We ran PBE on half-Heusler MgPtSn and found that its magnetization M is 0.00 μB/atom.